{"formula": "bare Mo(110)", "case": "surface Mo atom (bonded to H and 10 Mo, and to C and Al of the adsorbate; 0.1 Å above the adsorbate-free surface's top heavy atom) beside reacted AlEt3 (split into C4H10Al (on Mo) and C2H5 (on Mo)), coverage 0.89 per nm²", "xc": "r²SCAN ΔSCF on r²SCAN+rVV10 geometries", "remark": "its lab check passed, but had no case like this; other products may be lower", "binding energy Eb of the molybdenum 3d5/2 level with respect to the Fermi energy after calibration to one experimental line [eV]": 227.78, "molybdenum 3d5/2 core-electron binding energy shift (ΔCEBE) from the same level in the substrate [eV]": -0.11, "initial-state component of the Mo 3d5/2 binding energy shift with respect to the substrate line [eV]": -0.03, "screening component of the substrate-referenced molybdenum 3d5/2 binding-energy shift [eV]": -0.08}